Computed values

ωB97M-V/C-PCM//B3LYP-D4 gives the aqueous cleavage of the Zr-O bond of ZrF3-OZr(OH)3 (a cluster model of ZrO2) by HF2⁻ (3 further explicit waters, etchant at 1 mol/L, a path on which the metal first binds the new group) (remark: this method missed its lab check; includes the metal's uptake of water; the metal may hold too few waters; forms with a further bridge, which can be much lower, were left out) a complexation free energy at 25 °C (reactant complex minus separated reactants) of -118.9 kJ/mol, a Gibbs free energy difference ΔG at 25 °C of transition state 1 (Zr-F formation accompanied by H transfer) with respect to the sum of the isolated reactants of -115.3 kJ/mol, a relative free energy ΔG of IM1 at 25 °C (bond still intact, new ligand other than water at the metal centre, separated reactants taken as zero) of -194.5 kJ/mol, a free energy of the second transition state (Zr–F bond formation and hydrogen transfer) with respect to the isolated reactants at 25 °C of -143.8 kJ/mol, a second-intermediate free energy referenced to the free reactants (bond not yet broken, entering group other than water bonded to the metal, 25 °C) of -222.6 kJ/mol and a Gibbs free energy of TS3 (2 H transfers) relative to the separated reactants at 25 °C of -189.6 kJ/mol.
r2SCAN + T-matrix and Boltzmann transport gives substitutional Pb in c-Si (neutral defects at 1e20 cm⁻³) (remark: this method missed its lab check) a mean phonon-defect scattering rate at 1 THz (force-constant perturbation only) of 0.011 ns⁻¹, a mean phonon-defect scattering rate at 1.5 THz (force-constant perturbation only) of 0.058 ns⁻¹, a mean phonon-defect scattering rate at 2 THz (force-constant perturbation only) of 0.22 ns⁻¹, a mean phonon-defect scattering rate at 3 THz (force-constant perturbation only) of 3.6 ns⁻¹, a mean phonon-defect scattering rate at 4 THz (force-constant perturbation only) of 60 ns⁻¹ and a mean phonon-defect scattering rate at 6 THz (force-constant perturbation only) of 37 ns⁻¹.
PBEsol + defect scattering theory predicts that an O interstitial defect in Al1 Rh1 in #221 (remark: not checked against measurements) has a dρ_0/dc (c → 0) of 11.7 μΩ cm per at.%.
rev-vdW-DF2 gives F atom transfer from adsorbed SiH2F2 to the Si-terminated CoSi2(111) surface, leaving SiH2F* (remark: not checked against measurements) a ΔE of reaction with adsorbates at infinite separation of -0.39 eV.
ωB97M-V//PBE0-D3(BJ) predicts that the gas-phase reaction SiMe2(NMe2)2 + HF → SiMeF(NMe2)2 + CH4 (remark: not checked against measurements; the barrier from the reactants' complex may be much higher) has a HTS − ΣH(separated reactants) at 298 K, one step of 130.6 kJ/mol, a ΔG‡ (298 K, 1 bar), one step, relative to separated reactants of 177 kJ/mol, a ΔG‡ (500 K, 1 bar), one step, relative to separated reactants of 209 kJ/mol and a ΔG‡ (700 K, 1 bar), one step, relative to separated reactants of 240 kJ/mol.
transition-state theory on r2SCAN+rVV10 (no better than guessing on published processes) gives the initial uptake of bis(ethylcyclopentadienyl)ruthenium after the inhibitor 1,2,4-triazole (100 Pa; a layer with a one-molecule gap in each cell wherever it stays) on Ru(0001) (bare) against a-Si3N4 terminated by NH2 at 4.3 per nm² and NH at 4.3 per nm² (p_precursor = 10 Pa) (remark: this method missed its lab check on sticking probabilities; first steps on ideal surfaces, not a film's selectivity; one patch of a glass that a learned potential made; the slab has a lower form; this approach missed its lab check on selectivity; uptake on Ru(0001) may be too high; uptake on Si3N4 is rough) a log10(R_Ru(0001)/R_Si3N4) for uptake at 150 °C of 24.2, a log10(R_Ru(0001)/R_Si3N4) for uptake at 250 °C of 20.6 and a log10(R_Ru(0001)/R_Si3N4) for uptake at 350 °C of 18.1.
optB88-vdW//r2SCAN+rVV10 predicts that the reaction Ru(EtCp)(dmpd) → Ru(dmpd)* + EtCp* (Ru(EtCp)(dmpd) = (2,4-dimethylpentadienyl)(ethylcyclopentadienyl)ruthenium) on bare Mo(110) (1.12 nm² cell) (remark: r2SCAN+rVV10 missed its lab check on barriers; a higher saddle may lie on the way) has an energy of the transition state with respect to the separated reactants of -1.64 eV and a largest step barrier relative to a minimum on the path of 2.17 eV.
harmonic transition-state theory on RPBE//rev-vdW-DF2 gives the surface reaction AlH2_ads → AlH_ads + H_ads on single-crystal Rh(111) a log₁₀(k_−1/s⁻¹), reverse step, per site with θ = 1 for each reacting adsorbate, T = 300 °C of 12.9.
DFT-r2SCAN predicts that fluorine at the Σ3 (111)[1-10] symmetric tilt grain boundary in fcc iridium (solute replacing Ir at the GB plane, 0.77 nm² of boundary per solute atom) (remark: this method missed its lab check) has an impurity segregation energy with respect to the substitutional position in bulk Ir (negative = attractive) of -0.30 eV.
r2SCAN ΔSCF on r2SCAN+rVV10 geometries gives a surface O atom (bonded to H and 2 Hf; donating an H bond to O; 0.1 Å above the adsorbate-free surface's top heavy atom) beside reacted H2O (split into OH (on Hf) and H (on O)) on bare (-111) surface of monoclinic HfO2 (coverage 0.76 × 10¹⁴ cm⁻²) (remark: its lab check passed, but had no case like this; other products may be lower) a BE(O 1s) relative to E_vac of the surface prior to adsorption (single-line experimental calibration) of 536.47 eV, an EB(O 1s) − EB(substrate O 1s) of 0.98 eV, an initial-state O 1s chemical shift referenced to the substrate signal of 0.04 eV and a core-hole screening contribution to the O 1s BE shift relative to the substrate signal of 0.94 eV.
optB88-vdW//r2SCAN+rVV10 predicts that the reaction [C2H5O]* + Hf(NMe2)4 → NMe2* + [C2H5O]Hf(NMe2)3 (Hf(NMe2)4 = tetrakis(dimethylamido)hafnium) at a full inhibitor layer of ethanol (bound by EtOH → C2H5O* + ½ H2; 4.7 per nm²) on bare Cu(111) (1.48 nm² cell) (remark: not checked against measurements; the separated products may be too high) has a ΔE_rxn (separated reactants → separated products) of 0.16 eV.
ωB97X-D3(BJ) predicts that the entrance-channel complex of the gas-phase AlH(CH3)2 + AlCl3 → AlH(CH3)Cl + Al(CH3)Cl2 exchange reaction (singlet state) has a d(Al–C) for the bond formed by the reaction of 3.97 Å and a Mayer bond order (MBO) of the Al–C bond created during the reaction of 0.00.
DFT-r2SCAN gives an O atom (bonded to 4 Zn; 3.14 Å from the defect) at an O vacancy holding two H (charge +2; as one H on metal and a hydroxyl; the missing O was bonded to 2 Ga and 2 Zn; nearest metals Ga at 1.8 Å, Zn at 2.6 Å, Zn at 2.9 Å, Ga at 3.0 Å and Zn at 3.1 Å) in amorphous Ga-Zn oxide (Ga:Zn = 1:1) (remark: not checked against measurements; a learned potential made the glass; without the cell's charged background, about 0.2 eV higher per unit of positive charge; with the core hole its sign may differ) an initial-state contribution to the O 1s binding energy shift from the average over O atoms in the defect-free film of 0.26 eV and an O 1s BE shift (initial state only, same atom, defective minus pristine) of 0.14 eV.
PBEsol on rescaled r2SCAN geometries gives an unsupported (111) film with a thickness of 0.81 nm, made of Rh1 Si1 in #198 ([10-1] transport at 300 K, 12 atomic planes, top and bottom surfaces differ, upper one terminated by Rh and cut 0.81 Å above the nearest underlying Si plane) (remark: not checked against measurements; very sensitive to the Fermi level) a conductance per unit width in the ballistic limit (Fermi energy shifted by -0.2 eV) of 2.76 G₀/nm, a conductance per unit width in the ballistic limit (Fermi energy shifted by -0.1 eV) of 3.78 G₀/nm, a conductance per unit width in the ballistic limit (Fermi energy shifted by +0.1 eV) of 1.14 G₀/nm and a conductance per unit width in the ballistic limit (Fermi energy shifted by +0.2 eV) of 0.110 G₀/nm.
rev-vdW-DF2 predicts that an adlayer of CO on Ru/Si-terminated CsCl-type RuSi(110) (0.97 nm² cell) (remark: a forced packing, past saturation) has a work function at an adsorbate density of 13.4 nm⁻² of 5.69 eV, a Δq_Bader per adsorbate (mean, negative for electron gain) at 13.4 nm⁻² of -0.30 e, a work function at an adsorbate density of 14.4 nm⁻² of 5.74 eV and a Δq_Bader per adsorbate (mean, negative for electron gain) at 14.4 nm⁻² of -0.32 e.
LAK ΔSCF on r2SCAN geometries predicts that an O atom (neighbours Ga at 1.85 Å (which has 4 O), Zn at 1.94 Å (4 O), In at 2.17 Å (5 O), In at 2.31 Å (5 O)) in amorphous InGaZnO4 of low density (4.75 g/cm³) (defect-free, quenched sample 4) (remark: not checked against measurements; a learned potential made the glass) has a ΔBE(O 1s) relative to the O mean in the defect-free film of 0.41 eV.
DFT-PBEsol gives P substituting for Ti at the (011) twin boundary in C54 TiSi2 (one solute atom per 1.13 nm², with a the shortest axis and c the longest) (remark: not checked against measurements) a segregation energy at the most stable site, relative to a substitutional site in bulk TiSi2 (negative = favorable segregation) of -0.87 eV.
r2SCAN+rVV10 predicts that a substrate-free Hf0.5Zr0.5O2 film with a thickness of 12 cation layers, cut parallel to the (101) plane of the polar Pca21 crystal (Ps along c, interleaved Hf and Zr atomic layers, each surface carrying 3 H2O and the positive one donating 1 H⁺ to the negative one, counts per 37 Å² cell) (remark: not checked against measurements) has a ⟨dM–O⟩ for μ_3-O at the negative polar surface of 2.12 Å, a Bader charge averaged over O atoms bound to 3 cations on the face with negative polarization charge of -1.32 e, a ⟨d(M–OH)⟩ for OH bound to 1 cation on the P− face of 2.11 Å, a mean Bader charge on OH bonded to 1 cation at the negative polar face of -0.70 e, a mean distance from OH to its 2 neighboring cations at the surface with negative polarization charge of 2.19 Å and a mean Bader charge on OH bonded to 2 cations at the negative polar face of -0.70 e.
DFT-r2SCAN gives an adsorbed Al atom on Al-terminated RuAl(111) (CsCl structure) (unreconstructed surface, lowest-energy termination) (remark: not checked against measurements; this ideal face wouldn't be stable in equilibrium; uses lower magnetic states in which it wasn't relaxed) an attempt frequency ν0 from Vineyard's formula of 0.92 THz and an imaginary-mode frequency magnitude νi at the TS of 2.8 THz.
ωB97M-V/SMD//B3LYP-D4 predicts that the OH⁻ pathway for Si–O cleavage of the SiO_xN_y model cluster Si(NHSiH3)2(OH)-OSiH3 in water (associative attack at 1 molar etchant, with 3 more water molecules included explicitly) (remark: this method missed its lab check) has an in vacuo electronic energy contribution to the free energy of activation at 25 °C of 20.6 kJ/mol, an implicit-solvent correction to the activation free energy at 25 °C of 26.5 kJ/mol, a zero-point energy contribution to the Gibbs free energy of activation at 25 °C of -8.1 kJ/mol, a thermal enthalpy component of the free energy barrier at 25 °C of -0.6 kJ/mol and an entropic contribution (−TΔS‡) to the Gibbs free energy of activation at 25 °C of 0.5 kJ/mol.
LAK on r2SCAN geometries gives an O atom (bonded to 4 Ga at 1.91 to 2.23 Å) in amorphous Ga2O3 (defect-free, quenched sample 2) (remark: such values missed their lab check; a learned potential made the glass) an electric quadrupole coupling constant C_Q of the O-17 nucleus of -2.03 MHz.
ωB97M-V/C-PCM//B3LYP-D4 predicts that the H3PO4-promoted aqueous-phase hydrolysis of the Si-N linkage in the Si(NH2)3-N(CH3)2 cluster representing SiCN (associative attack at 1 molar etchant, with 3 more water molecules included explicitly) (remark: this method missed its lab check) has a complexation free energy at 25 °C (reactant complex minus separated reactants) of -20.7 kJ/mol, a Gibbs free energy difference ΔG at 25 °C of transition state 1 (Si-O formation accompanied by H transfer) with respect to the sum of the isolated reactants of 13.9 kJ/mol, a ΔG of the first intermediate (adduct) vs. separated reactants at 25 °C of -70.6 kJ/mol, a TS2 free energy vs. free reactants (2 H transfers, 25 °C) of -33.3 kJ/mol, a relative Gibbs energy of the adduct INT2 (25 °C, separated reactants as zero) of -51.0 kJ/mol and a Gibbs energy at 25 °C of the third activated complex (formation of the Si–O bond and transfer of hydrogen) taking the separated reactants as zero of -3.5 kJ/mol.
ωB97M-V//r2SCAN+rVV10 gives CO adsorbed on bare GaN(10-10) (coverage 1.01 per nm², intact) (remark: not checked against measurements) an adsorption energy (negative if bound) of -0.25 eV.
PBE0-D3(BJ) gives the gas-phase reaction YCl2(NEt2) → YCl2 + NEt2 an initial-state Y-N bond length for the ligand that is lost of 2.111 Å, a cumulative Wiberg-Mayer bond order of the leaving ligand to the remaining fragment of 0.92, a relaxed force constant of the bond that breaks of 244 N/m, a Bader charge of the leaving ligand in the reactant of -0.61 e and a ΔE_elec for dissociation into unrelaxed fragments of 373 kJ/mol.